Simulation summary

formula; symmetry; system; theory; remark; substitution energy [eV]
Zn8S3Se3Te2; P3m1, No. 156; Te-site As (site 1 of 2), site fraction 1/6; r²SCAN+D3(BJ)-ATM; -; 0.75
stannite Cu2ZnGeS4; I-42m, No. 121; Zn-site Sn, site fraction 1/4; MS0; doubtful: it includes the strain energy of another functional's geometry; 2.16